DFT results

Ti3CN2 (space group Immm), (001) surface, 13.5 Å film
functional: DFT-PBEsol
nearest-neighbor distance averaged over all atoms: 2.070 angstrom
height difference between the highest and lowest nuclei in the film: 11.88 angstrom
shortest interatomic distance d_min: 2.006 angstrom

NbAs2 (space group C2/m), (010) surface, 6.8 Å film
functional: DFT-PBE
WF: 4.5 eV

monoclinic GeN2OSi (space group Cm, monoclinic)
functional: DFT-PBE
unit cell dimension a: 5.673 angstrom
length of lattice vector b: 9.166 angstrom
unit cell dimension c: 5.034 angstrom
density ρ: 3.672 g cm⁻³
nearest-neighbor distance averaged over all atoms: 1.721 angstrom
cell angle beta (conventional cell): 90.52 degrees

Janus PtSSe (space group P3m1), neutral Cu interstitial, 27-atom cell, from the pure elements
functional: PET-MAD-S 1.6 (machine-learned potential)
remark: doubtful: it includes the strain energy of another functional's geometry
formation energy: 1.5 eV

orthorhombic Mg3O4Zn (space group Cmmm, orthorhombic), silver at the zinc position, 1 in 4
functional: PBE+D3(BJ)
remark: doubtful: it includes the strain energy of another functional's geometry
ΔE_sub: 4.0 eV

YNi2Si2 (space group I4/mmm), Ag substituting for Ni, 1 in 10
functional: DFT-PBE
unit cell dimension a: 3.999 angstrom
unit cell dimension c: 9.628 angstrom
average of the 4 shortest interatomic distances from the doping site: 2.474 angstrom
volume change per atom: 2.265 %

TiMoP2 (space group Imm2), (010) surface, 6.6 Å film
functional: DFT-PBEsol
surface formation energy: 2.5 J/m^2

monoclinic Ge2Si2TiZr(100) slab (space group C2, monoclinic), 4.4 Å film
functional: DFT (LDA)
remark: doubtful: it includes the strain energy of another functional's geometry
surface formation energy: 1.6 J/m^2